Computed values

compound, symmetry, theory, result, experiment
V2Ru3Ga, P4/mmm, r2SCAN, spontaneous magnetization 0.10 T; spin polarization at the Fermi level 45 %, -
HfFe2Pd8, C2/m, r2SCAN, "resistivity × MFP, worst axis 22.1 ×10⁻¹⁶ Ω m²; spin polarisation of the current 33 %", -
SrRh4Sn2, P4_2/mnm, r2SCAN, "resistivity × MFP, worst axis 25.3 ×10⁻¹⁶ Ω m²", -
MnRhAu2, I-4m2, r2SCAN, Drude plasma frequency 3.64 eV; rms electron group velocity at EF 3.74 ×10⁵ m/s; λ × ρ0 14.7 ×10⁻¹⁶ Ω m²; lowest Drude plasma frequency 2.99 eV; maximum Drude plasma frequency 3.93 eV; best-axis ρλ 13.1 ×10⁻¹⁶ Ω m², -
C7H8Br2, P-1, r²SCAN+rVV10, occupation n_2p per C atom 3.2; occupation n_1s per H atom 0.7; normalized first moment of the occupied H 1s projected density of states about the VBM -5.15 eV; occupation n_4p per Br atom 5.1; normalized first moment of the occupied Br 4p projected density of states about the VBM -2.16 eV, -
Cu3Co3Te2O16, P1, r²SCAN+U shifted to the HSE06 gap, refractive index at 589 nm in a direction 56° from the a axis 2.18; RI at 589 nm (vibration direction 21° from b) 3.44; refractive index at 589 nm at 25° to the c axis 3.46, -
Bi(NO3)3, P2_1/c, r²SCAN shifted to the HSE06 gap+SOC, refractive index n (λ → ∞) 1.83; electronic part of the relative permittivity (εel) 3.36; optical constant n at 589 nm 1.88; birefringence Δn at long wavelengths 0.092; Δn(589 nm) 0.096; Abbe number 26, -
La3Ni2Cu9, Immm, r2SCAN, partial DOS of La 5d states at EF per eV and La atom 0.64; partial DOS of La 4f states at EF per eV and La atom 0.075; partial DOS of Ni 3d states at EF per eV and Ni atom 0.43; partial DOS of Cu 3d states at EF per eV and Cu atom 0.077, -
YZr4Rh5, P4/mmm, r2SCAN, partial DOS of Y 4d states at EF per eV and Y atom 0.59; partial DOS of Zr 4d states at EF per eV and Zr atom 0.70; partial DOS of Rh 4d states at EF per eV and Rh atom 0.55, -
SrNpBr6, R-3, r²SCAN+rVV10, me* (DOS) 6.3 mₑ; conduction-band effective DOS at 300 K 3.9e+20 per cm³; gap to the next-higher conduction band in the same spin channel 0.00 eV; energy separation to the opposite-spin conduction band minimum 0.65 eV; mh* 5.0 mₑ; mdh* 4.8 mₑ, -
Ca3HfZr2As6, C2/m, r2SCAN, occupation n_5d per Hf atom 2.8; occupation n_4d per Zr atom 2.8; occupation n_4s per As atom 1.6; barycentre of the filled part of the As 4s band referenced to the Fermi energy -10.59 eV; occupation n_4p per As atom 4.3; barycentre of the filled part of the As 4p band referenced to the Fermi energy -2.50 eV, -
Y2RhAu, P4/mmm, r2SCAN, principal EFG component Vzz at the Y site -1.07 ×10²¹ V/m²; quadrupole asymmetry parameter for yttrium 0.81; principal EFG component Vzz at the Rh site -1.84 ×10²¹ V/m²; quadrupole asymmetry parameter for rhodium 0.00, -
CaAu3Ge, I4mm, r2SCAN, principal EFG component Vzz at the Ca site -0.03 ×10²¹ V/m², -
ZnAlVO4, Imma, r²SCAN+U, formation energy per atom -2.64 eV atom⁻¹, -
Ni2RuZnN, P4/mmm, r2SCAN, partial DOS of Ni 3d states at EF per eV and Ni atom 0.54; partial DOS of Ru 4d states at EF per eV and Ru atom 1.02; partial DOS of Zn 3d states at EF per eV and Zn atom 0.002; partial DOS of N 2p states at EF per eV and N atom 0.21, -
MgZnW2N4, P-3m1, r2SCAN, me* (DOS) 1.9 mₑ; conduction-band effective DOS at 300 K 6.6e+19 per cm³; E_CB2 − E_CB1 1.23 eV; mh* 0.50 mₑ; mdh* 0.51 mₑ; valence band effective density of states Nv at 300 K 9.2e+18 per cm³, -
Ca2ScAu2, P4/mbm, r2SCAN, first-neighbor distance r(Sc–Au) 2.90 Å; first-neighbor distance r(Ca–Au) 3.03 Å, -
ScRhAuZn, F-43m, r2SCAN, mean atomic volume 16.0 Å3/atom, -
Bi2FePd3O8, P-1, r²SCAN+U, magnitude of the Fe spin magnetic moment with spin-orbit coupling 3.93 Bohr magnetons; net spin moment μS from a spin-orbit calculation 4.85 μB per formula unit, -
Rb2ThI5Br, I4mm, r²SCAN+rVV10, me* (DOS) 2.6 mₑ; conduction-band effective DOS at 300 K 1e+20 per cm³; E_CB2 − E_CB1 0.02 eV; mh* 1.1 mₑ; mdh* 3.7 mₑ; valence band effective density of states Nv at 300 K 1.8e+20 per cm³, -
Sr2Bi, I4/mmm, r²SCAN+rVV10, G-modulus 21.3 GPa; Young's modulus of elasticity 51.0 GPa; lateral contraction ratio ν 0.20; mass density 5.49 g cm⁻³; hydrostatic bulk modulus 27.6 GPa; Ranganathan–Ostoja-Starzewski anisotropy index 0.19, "density 5.75 g/cm³ (La2Sb type, X-ray diffraction)"
C15H12ClF2N3O3, P-1, r²SCAN+rVV10, splitting of the top two valence bands 0.26 eV, -
SrMo(BO3)2, R-3, r²SCAN+U, occupation n_4d per Mo atom 3.7; normalized first moment of the occupied Mo 4d projected density of states about the VBM -3.65 eV; occupation n_2p per B atom 1.0; normalized first moment of the occupied B 2p projected density of states about the VBM -5.60 eV; occupation n_2p per O atom 5.0; normalized first moment of the occupied O 2p projected density of states about the VBM -3.93 eV, -
Sr2RhGe2, C2/m, r2SCAN, volume-normalised absorption cross-section of a small spherical particle in water over 400–700 nm 20 μm²/μm³; volume-normalised absorption cross-section of a small spherical particle in water over 700–1350 nm 6.8 μm²/μm³, -